DFT results

## CNH_ads on nickel (111)
rev-vdW-DF2 results
d_min(C–Ni), adsorbate C to surface Ni: 1.92 Å
intra-adsorbate C–N bond length: 1.24 Å
intra-adsorbate N–H bond length: 1.02 Å